Calculated properties

Within r²SCANh, Ag1 Cr1 Ge1 S4 (Imma, no. 74) is found to have a band gap by r2SCANh of 0.93 eV and an excess of the least direct gap over the band gap by r2SCANh of 0.01 eV.
Al1 B2 Zr2 (P-6m2, no. 187) was studied in r²SCAN, where its volume equals 14.5 Å³/atom.